Computed values

ZrTi2N3 [C2/m], Nb substituting for Zr, 1 in 5 | vdW-DF-cx | mean density of states in a window of roughly ±0.4 eV centred on EF 0.425 states/eV per atom
PdPtGe [P1], Si substituting for Ge (site 1 of 3), 1 in 9 | r²SCAN | mean density of states in a window of roughly ±0.4 eV centred on EF 0.213 states/eV per atom
TiNb3Al2C2 [P3m1], B substituting for C (next to 3 Nb and 3 Ti), 1 in 8 | GGA-PBEsol | mean density of states in a window of roughly ±0.4 eV centred on EF 0.362 states/eV per atom
IrSn2 [Fm-3m], Pt substituting for Ir, 12.5% Pt | GGA-PBE (remark: doubtful) | mean density of states in a window of roughly ±0.4 eV centred on EF 0.425 states/eV per atom